When TiBi₂TeO₈ (space group No. 2) is calculated with r²SCAN, the magnetic moment per atom is 0.0 μB per atom.
When Mg₆Sc₄La₆Ca₃BaGe₁₀H₆ (space group No. 99) is calculated with r²SCAN, the G-modulus is 43 GPa and the Young's modulus E is 104 GPa.